First-principles data

An In–Ni defect pair (In<sub>Si</sub>–Ni<sub>i</sub>) in diamond cubic silicon (Fd-3m) (total magnetization (μB): 1 for q = 0, 0 for q = -1, metastable minimum for q = -1) was studied in r2SCAN meta-GGA (remark: such barriers missed their lab check, and real ones can be far lower), where its ΔE<sub>b</sub> for electron capture, q = 0 (classical, from potential energy curves along the configuration coordinate) equals 0.26 eV, its Marcus barrier for electron capture in charge state 0 equals 0.13 eV and its hole capture barrier from Marcus theory (initial charge state -1) equals 0.59 eV. A N–O defect pair (N<sub>C</sub>–O<sub>C</sub>) in 4H-silicon carbide (both defect sites at hexagonal (h) C positions, net magnetization 0 μB in charge state +3 and 1 μB in charge state +2) was studied in DD-r2SCAN (remark: the pair isn't bound at some charges; one vibration describes it poorly; such barriers missed their lab check, and real ones can be far lower), where its classical h⁺ capture barrier (CCD curve crossing, q<sub>initial</sub> = +2) equals 0.19 eV.